DFT results

1. Au3AgTa6 [Amm2]: HSE06 hybrid DFT formation energy -0.1 eV/atom
2. RuSr4N4 [C2/c]: DFT (PBEsol) formation energy -0.5 eV/atom